RhPtGa₄ (P4/mmm), substitutional Zn on the Ga site (Zn_{Ga}), 1 in every 16 substituted
functional: r²SCAN
substitution energy: 0.29 eV

rutile RuO₂, substitutional Si on the O site (Si_{O}), 1 in every 16 substituted
functional: MS2
remark: doubtful: it includes the strain energy of another functional's geometry
substitution energy: 5.99 eV

Pd₅InGe (P4/mmm), substitutional Ag on the Pd site (Ag_{Pd}) (12-fold site), 1 in every 20 substituted
functional: HSE
substitution energy: 0.44 eV

In₂Al₄P₃As₃ (P3m1), substitutional Ga on the In site (Ga_{In}) (next to 3 As and 1 P), 1 in every 8 substituted
functional: HSE
substitution energy: -0.48 eV

cuprite Cu₂O, substitutional Na on the Cu site (Na_{Cu}), 1 in every 16 substituted
functional: r²SCAN+SOC
substitution energy: -1.30 eV

GeSi2 (P-3m1), P substituting for Ge (next to 4 Ge), 1 in 16
functional: WC
remark: doubtful: it includes the strain energy of another functional's geometry
substitution energy: 0.23 eV

La₂IrGe₃ (P6/mmm), substitutional Pd on the Ir site (Pd_{Ir}), 1 in every 4 substituted
functional: r²SCAN-L
remark: doubtful: it includes the strain energy of another functional's geometry
substitution energy: -0.22 eV

stannite Cu₂ZnGeTe₄, substitutional P on the Ge site (P_{Ge}), 1 in every 4 substituted
functional: SevenNet-l3i5 (machine-learned potential)
substitution energy: 0.66 eV

SrRh₂Ga₂ (Cmme), substitutional Al on the Ga site (Al_{Ga}) (4-fold site), 1 in every 12 substituted
functional: PET-OMat-S (machine-learned potential)
substitution energy: -0.24 eV

mitrofanovite Pt3Te4 (R-3m), I substituting for Te (site 1 of 2), 1 in 16
functional: PET-OMat-S (machine-learned potential)
substitution energy: 0.53 eV

Nb₆VPd (I4/mmm), substitutional Pt on the Pd site (Pt_{Pd}), 1 in every 4 substituted
functional: N12
remark: doubtful: it includes the strain energy of another functional's geometry
substitution energy: -0.97 eV

Hf₃Sn₂S₇Se₃ (P3m1), substitutional P on the Se site (P_{Se}) (site 3 of 3), 1 in every 9 substituted
functional: r²SCAN+rVV10
remark: doubtful: it includes the strain energy of another functional's geometry
substitution energy: 1.94 eV

TiMoC₂ (R3̄m), substitutional vanadium on the Mo site, 1 in every 7 substituted
functional: WC
remark: doubtful: it includes the strain energy of another functional's geometry
substitution energy: -0.90 eV

Zr₆NbMoC₈ (C2/m), substitutional P on the C site (P_{C}) (site 2 of 4), 1 in every 24 substituted
functional: PET-OMat-S (machine-learned potential)
remark: doubtful: the cells may differ in a second way, such as a distortion that only some of them made, so their differences needn't come from the stated change
substitution energy: 0.26 eV

NaH₃PNO₃ (P6₃), substitutional Ag on the Na site (Ag_{Na}), 1 in every 6 substituted
functional: SG4
remark: doubtful: the cell isn't fully relaxed
substitution energy: 3.60 eV

B-Nb₂O₅, substitutional Y on the Nb site (Y_{Nb}), 1 in every 8 substituted
functional: DFT-LDA
remark: doubtful: it includes the strain energy of another functional's geometry
substitution energy: 3.35 eV